Computed values

Formula, Space group, System, Theory, Remark, Result
otherwise hydrogen-covered germanium (001)-(2×1) surface, -, "reaction GeH3SiH3(g) → GeH3* + SiH3* (dissociative adsorption) at the two atoms of one dimer (bare Ge and bare Ge), 2.56 nm² supercell", rev-vdW-DF2//r²SCAN+rVV10, not checked against measurements, "adsorption energy prior to reaction, negative for binding -0.49 eV; product energy referenced to the separated reactants -1.76 eV"
"O vacancy near the interface between amorphous HfO₂ and monolayer WS₂, HfO₂ on top", -, "3.2 Å into the amorphous HfO2 from interface 1, total charge 0, reaction: among the atoms of the O vacancy + H2, a step that breaks Hf-H and forms Hf-H", r²SCAN+rVV10, "one path at one site in one model; a more direct path may be much lower; the start was held apart, and is no minimum; a doubtful saddle; no saddle lies above both ends; not checked against measurements", activation energy of the forward reaction 0.00 eV
bare monoclinic ZrO2(-111), -, "F atom (bonded to S, and to Zr of the surface) of intact adsorbed SF6, coverage 0.75 per nm²", r²SCAN on r²SCAN+rVV10 geometries, "less sure, as electrons probably drifted into a level that the hole pulls down", q_Bader(F) with the core hole (hole charge included) 0.02 e; increase in the adsorbate's Bader electron population with the core hole (an overestimate of the charge transfer) 0.15
B diffusion along the coincidence interface of Rh(111) with N-terminated wurtzite AlN(000-1), -, "matched at 4:3 surface cells, rotated by 30°, AlN strained by -0.1% and -0.1%", RPBE, the same calculation in r2SCAN missed its lab check; an idealized interface, migration activation energy Em of the B interstitial along [1̄01] 1.36 eV; migration activation energy Em of the B interstitial along [12̄1] 1.36 eV
CH₃CHOH adsorbed on C₂H₅-precovered Ru(0001) with 4.9 C₂H₅ per nm², -, supercell area of 1.02 nm², optB88-vdW//rev-vdW-DF2, the same calculation in rev-vdW-DF2 missed its lab check on clean surfaces; the layer has a lower arrangement that the search missed; the search may have missed a lower arrangement of the layer, E_f [CH₄(g)/H₂O(g)/H₂(g) reference] 1.73 eV; change in adsorption energy relative to the clean surface (positive = weaker binding) 0.48 eV
SiO2 on Si(110), -, "Si atom (bonded to 1 H at 1.48 Å, 1 O at 1.76 Å and 2 Si at 2.33 to 2.34 Å; bonded to the added H; 0.9 Å into the Si from the interface) at interstitial H (charge +1; 0.1 Å into the amorphous SiO2 from the interface) in a stack", HSE06 ΔSCF, atoms' shifts narrowly missed their lab check; one small model of the interface; atoms move off their sites; the frozen core made Si's shifts 12% too large in test molecules, "EB(Si 2p, with defect) − EB(Si 2p, same atom without defect) 0.97 eV"
alpha-quartz silicon dioxide, No. 154, "complex formed by a potassium interstitial and a carbon atom occupying an oxygen lattice site, charge 0, spin 1/2, about C1 symmetry, nucleus: Si with 3 O at 1.61 to 1.62 Å and 1 C at 1.82 Å, 1.82 Å from the atom with the most spin", DD-PBE0 on HSE06 geometries, the isotropic part lacks core polarization, ²⁹Si a_iso 48.2 MHz; A_dip(²⁹Si) (A∥ = A_iso + 2A_dip) -1.20 MHz
amorphous MgAl2O4, -, "one H2O molecule, at one cell's lowest site, centred 1.96 Å from the nearest atom of the undisturbed glass, closest contact H to O 1.49 Å", PBE0-D3(BJ) on r²SCAN+rVV10 geometries, "not checked against measurements; a learned potential made the glass; for the intact gas, which may also react with the glass", energy of solution from the gas phase (negative if energetically favourable) -0.44 eV